Calculated properties

According to DFT-LDA, MgZnCdSe3 [P21] (remark: doubtful: it includes the strain energy of another functional's geometry) has a formation energy referenced to the Cmc21 phases of MgZn2Se3 and MgCd2Se3 of 0.459 meV atom⁻¹.
At the hybrid DFT (HSE06) level, Mg2Zn3CdSe6 [P1] (remark: doubtful: it includes the strain energy of another functional's geometry) shows a formation energy referenced to the Cmc21 phases of MgZn2Se3 and MgCd2Se3 of 3.886 meV atom⁻¹.